{"compound": "alpha-GeSe", "space_group": "Pnma, No. 62", "system": "2D slab, 2-layer-thick film", "method": "rVV10", "cleavage energy [J/m2]": 0.51}
{"compound": "monoclinic Mg2PdPt", "space_group": "C2/m, No. 12", "system": "(010)-oriented surface, slab thickness = 4.5 Å", "method": "DFT-PBE", "surface energy [J/m2]": 1.14}
{"compound": "hexagonal LuH3O3", "space_group": "P63, No. 173", "method": "HSE06@PBE", "calculated widest gap near the Fermi level [eV]": 5.806, "calculated gap between filled and empty levels [eV]": 5.806}
{"compound": "orthorhombic MoSi2C3", "space_group": "Imm2, No. 44", "system": "(010)-oriented surface, slab thickness = 9.7 Å", "method": "DFT-PBE", "mean distance to the nearest neighbour [Å]": 1.849, "distance between the film's outermost nuclei [Å]": 8.137, "shortest distance between two atoms [Å]": 1.771}
{"compound": "trigonal Cd6Te5Se", "space_group": "P31m, No. 157", "method": "DFT-PBEsol", "hole mass (harmonic mean over directions) [m_e]": 0.122}
{"compound": "monoclinic Ga5AsSb4", "space_group": "Cm, No. 8", "system": "(010)-oriented surface, slab thickness = 4.3 Å", "method": "r2SCAN+rVV10", "remark": "doubtful: it includes the strain energy of another functional's geometry", "surface energy [J/m2]": 0.57}
{"compound": "GeTiO3", "space_group": "R-3", "method": "rev-vdW-DF2", "calculated smallest direct gap [eV]": 1.427}
{"compound": "monoclinic NbNiO4", "space_group": "P2/c, No. 13", "system": "(001)-oriented surface, slab thickness = 7.5 Å", "method": "optB88-vdW", "electron affinity [eV]": 6.77}
{"compound": "trigonal Si6Ge5Sn", "space_group": "P3m1, No. 156", "system": "point defect Va_Si^0 (site 2 of 6), 36-atom supercell, elemental reference states", "method": "DFT-PBE", "remark": "doubtful", "formation energy [eV]": 0.16}
{"compound": "orthorhombic TiGe3O8", "space_group": "Immm, No. 71", "method": "DFT-PBE", "volume [Å³/atom]": 10.0}
{"compound": "Hf3Ti2Ga3", "space_group": "P63/mcm", "system": "neutral Ti-on-Ga antisite, 32-atom cell, from the pure elements", "method": "DFT-r2SCAN", "remark": "doubtful: it includes the strain energy of another functional's geometry", "formation energy [eV]": 1.99}
{"compound": "cubic SnLi2Pb", "space_group": "Fm-3m, No. 225", "system": "(110)-oriented surface, slab thickness = 5.0 Å", "method": "WC", "remark": "doubtful: it includes the strain energy of another functional's geometry", "surface energy [J/m2]": 0.54}